SevenNet-l3i5 (machine-learned potential) run on Ag1 Cu1 Li2 O4 (space group Pmm2) (remark: doubtful: the cell and its end members may not have kept one structure) finished: alloy formation enthalpy from the Pmmm parent compounds Cu₃AgO₄ and Li₃AgO₄ = -52.30 meV per atom